An O atom (bonded to 1 Ga and 3 Zn; 3.22 Å from the defect) at an O vacancy holding two H (charge +2; as one H on metal and a hydroxyl; the missing O was bonded to 2 In, 1 Ga and 1 Zn; nearest metals In at 2.0 Å, Zn at 2.1 Å, Ga at 2.3 Å, In at 2.8 Å and Zn at 3.2 Å) in non-crystalline InGaZnO4 was studied in DFT (r2SCAN) (remark: such values missed their lab check; a learned potential made the glass), where its quadrupole coupling C_Q of ¹⁷O equals 4.69 MHz and its field-gradient asymmetry η equals 0.55.
An O atom (bonded to 3 In and 1 Zn; 3.15 Å from the defect) at an O vacancy (charge +2; the missing O was bonded to 1 In and 2 Ga; nearest metals In at 2.1 Å, Ga at 2.6 Å, Ga at 2.7 Å, Zn at 3.2 Å and In at 3.3 Å) in amorphous oxide with a metal composition of In:Ga:Zn = 2:1:1 was studied in DFT (r2SCAN) (remark: such values missed their lab check; a learned potential made the glass; the sign means little, as η is near 1), where its quadrupole coupling C_Q of ¹⁷O equals -2.98 MHz and its field-gradient asymmetry η equals 0.98.
An O atom (bonded to 2 In and 2 Ga at 1.91 to 2.40 Å) in amorphous In-Ga-Zn oxide (In:Ga:Zn = 4:1:1) (defect-free, quenched sample 3) was studied in LAK on r2SCAN geometries (remark: such values missed their lab check; a learned potential made the glass), where its quadrupole coupling C_Q of ¹⁷O equals 2.40 MHz.
Within LAK on r2SCAN geometries, an O atom (bonded to 2 Ga and 1 Zn at 1.83 to 1.96 Å) in amorphous GaZnO_x (Ga/Zn = 1/2) (pristine structure from quench run 2) (remark: such values missed their lab check; a learned potential made the glass) is found to have a quadrupole coupling C_Q of ¹⁷O of 5.34 MHz.
An O atom (bonded to 2 In, 1 Ga and 1 Zn; 3.18 Å from the defect) at an O vacancy (charge 0; the missing O was bonded to 1 Ga and 3 Zn; nearest metals Zn at 1.5 Å, Ga at 1.6 Å, Zn at 2.2 Å, Zn at 2.6 Å and Zn at 2.8 Å) in amorphous oxide with a metal composition of In:Ga:Zn = 1:1:4 was studied in LAK on r2SCAN geometries (remark: such values missed their lab check; a learned potential made the glass; includes a lasting rearrangement of the glass), where its quadrupole coupling C_Q of ¹⁷O equals -1.50 MHz.
Within DFT (r2SCAN), an O atom (bonded to 3 In and 1 Zn at 2.06 to 2.34 Å) in amorphous In-Ga-Zn oxide (In:Ga:Zn = 3:1:2) (defect-free, quenched sample 3) (remark: such values missed their lab check; a learned potential made the glass) is found to have a quadrupole coupling C_Q of ¹⁷O of -1.97 MHz and a field-gradient asymmetry η of 0.82.
An O atom (bonded to 1 In and 2 Ga; 3.36 Å from the defect) at an O vacancy (charge 0; the missing O was bonded to 3 Ga; nearest metals Ga at 1.5 Å, Ga at 1.7 Å, Ga at 2.6 Å, Ga at 3.4 Å and Zn at 3.4 Å) in amorphous oxide with a metal composition of In:Ga:Zn = 1:2:1 was studied in HSE06 on r2SCAN geometries (remark: such values missed their lab check; a learned potential made the glass), where its quadrupole coupling C_Q of ¹⁷O equals 4.91 MHz.
An O atom (bonded to 1 In, 1 Ga and 2 Zn at 1.95 to 2.48 Å) in amorphous oxide with a metal composition of In:Ga:Zn = 1:1:2 (pristine structure from quench run 6) was studied in LAK on r2SCAN geometries (remark: such values missed their lab check; a learned potential made the glass), where its quadrupole coupling C_Q of ¹⁷O equals -3.87 MHz.
An O atom (bonded to 3 In at 2.06 to 2.10 Å) in amorphous oxide with a metal composition of In:Ga:Zn = 2:2:1 (pristine structure from quench run 2) was studied in HSE06 on r2SCAN geometries (remark: such values missed their lab check; a learned potential made the glass), where its quadrupole coupling C_Q of ¹⁷O equals 5.64 MHz.
An O atom (bonded to 1 In, 1 Ga and 1 Zn; 2.71 Å from the defect) at interstitial H (charge -1; as a hydroxyl; nearest metals Zn at 2.3 Å, Zn at 2.3 Å, Zn at 2.5 Å, In at 2.7 Å and In at 3.1 Å) in amorphous In-Ga-Zn oxide (In:Ga:Zn = 4:2:3) was studied in HSE06 on r2SCAN geometries (remark: such values missed their lab check; a learned potential made the glass; it may ionize in a larger cell; metals trap two of the electrons, and in HSE06 such forms are almost never as stable as charge +1), where its quadrupole coupling C_Q of ¹⁷O equals 4.94 MHz.
Within DFT (r2SCAN), an O atom (bonded to 1 In and 2 Zn; to 2 In and 2 Zn without the defect; 2.56 Å from the defect) at an O vacancy holding two H (charge 0; as two H on metals; the missing O was bonded to 4 In; nearest metals In at 2.3 Å, In at 2.6 Å, In at 2.6 Å, In at 2.8 Å and Zn at 3.0 Å) in amorphous InZnO_x (In/Zn = 1/2) (remark: such values missed their lab check; a learned potential made the glass) is found to have a quadrupole coupling C_Q of ¹⁷O of 4.44 MHz and a field-gradient asymmetry η of 0.85.
Within DFT (r2SCAN), an O atom (bonded to 1 In, 1 Ga and 2 Zn at 1.91 to 2.32 Å) in amorphous In-Ga-Zn oxide (In:Ga:Zn = 3:1:1) (defect-free, quenched sample 2) (remark: such values missed their lab check; a learned potential made the glass) is found to have a quadrupole coupling C_Q of ¹⁷O of -2.92 MHz and a field-gradient asymmetry η of 0.84.
Within DFT (r2SCAN), an O atom (bonded to 2 In and 1 Zn at 1.95 to 2.14 Å) in amorphous In-Ga-Zn oxide (In:Ga:Zn = 5:1:3) (defect-free, quenched sample 2) (remark: such values missed their lab check; a learned potential made the glass) is found to have a quadrupole coupling C_Q of ¹⁷O of 4.53 MHz and a field-gradient asymmetry η of 0.60.
An O atom (bonded to 2 Ga and 1 Zn; 3.79 Å from the defect) at interstitial H (charge -1; as a hydroxyl; nearest metals Zn at 2.2 Å, Ga at 2.5 Å, Ga at 2.7 Å, In at 2.8 Å and Ga at 3.0 Å) in amorphous oxide with a metal composition of In:Ga:Zn = 1:3:2 was studied in HSE06 on r2SCAN geometries (remark: such values missed their lab check; a learned potential made the glass; it may ionize in a larger cell; metals trap two of the electrons, and in HSE06 such forms are almost never as stable as charge +1; includes a lasting rearrangement of the glass), where its quadrupole coupling C_Q of ¹⁷O equals 5.07 MHz.
An O atom (bonded to 3 Ga; 2.73 Å from the defect) at interstitial H (charge -1; as H on metal; nearest metals Ga at 1.6 Å, Ga at 1.7 Å, Ga at 2.9 Å, Ga at 3.1 Å and Ga at 3.2 Å) in amorphous oxide with a metal composition of In:Ga:Zn = 1:4:1 was studied in DFT (r2SCAN) (remark: such values missed their lab check; a learned potential made the glass; usually not the lowest form at this charge), where its quadrupole coupling C_Q of ¹⁷O equals 4.51 MHz and its field-gradient asymmetry η equals 0.76.
An O atom (bonded to 4 Zn; 2.69 Å from the defect) at an O vacancy (charge 0; the missing O was bonded to 4 Zn; nearest metals Zn at 1.7 Å, Zn at 1.9 Å, Zn at 2.1 Å, Zn at 2.8 Å and Zn at 2.9 Å) in amorphous InZnO_x (In/Zn = 1/5) was studied in LAK on r2SCAN geometries (remark: such values missed their lab check; a learned potential made the glass; it may ionize in a larger cell), where its quadrupole coupling C_Q of ¹⁷O equals -1.76 MHz.